Computed values

- Ni₉O₁₀(11̄1) (P1̄, triclinic), top layer O, then Ni, O, Ni, O and Ni, from the bulk band edges: r2SCAN+U valence band maximum below the vacuum level 5.7 eV
- TiSiO4 (F-43m), (100) surface, ending in half a plane of O over Si, from the bulk band edges: r2SCAN valence band maximum below the vacuum level 8.2 eV
- chalcopyrite MgGeSb₂(101), top layer a half-occupied layer of Sb, then Mg, from the bulk band edges: HSE06 valence band maximum below the vacuum level 4.5 eV
- InAl4Sb5 (Imm2), (010) surface, ending in AlSb over AlSb, AlSb and AlSb, from the bulk band edges: r2SCAN+rVV10 valence band maximum below the vacuum level 4.9 eV
- AgB₃O₅(010) (Pna2₁, orthorhombic), top layer BO, then O, from the bulk band edges: r2SCAN valence band maximum below the vacuum level 6.7 eV
- VBa₂N₃(010) (Cmce, orthorhombic), top layer Ba, then N, from the bulk band edges: r2SCAN valence band maximum below the vacuum level 2.0 eV
- Al₆Ba₂O₁₁(010) (Pnnm, orthorhombic), top layer 2 Al, then O, from the bulk band edges: HSE06 valence band maximum below the vacuum level 7.5 eV
- BaYCuS3 (Cmcm), (011) surface, ending in Cu over S, from the bulk band edges: HSE06 valence band maximum below the vacuum level 5.9 eV
- V₂Ca₂SrO₈(011̄2) (R3̄, rhombohedral), top layer O, then Ca, from the bulk band edges: HSE06 valence band maximum below the vacuum level 7.6 eV
- WPO₄F(001) (C2/c, monoclinic), top layer PF, then O, from the bulk band edges: HSE06 valence band maximum below the vacuum level 6.2 eV
- Ba5As4 (Cmce), (001) surface, ending in 2 Ba over As, from the bulk band edges: r2SCAN+rVV10 valence band maximum below the vacuum level 2.1 eV
- Cs4PbO4 (P21/c), (100) surface, ending in Cs over Cs and O, from the bulk band edges: HSE06 valence band maximum below the vacuum level 3.6 eV